- trigonal Rb$_{3}$LuNb$_{2}$O$_{8}$ (01$\bar{1}$2) [P$\bar{3}$m1, #164]: DFT (r2SCAN) surface energy per unit area 0.47 J/m^2